Simulation summary

Crystal	Space group	Case	Theory	Work function Φ [eV]
W3Ge2Si4	C2/m	(001) surface, 9.0 Å film	rSCAN	4.18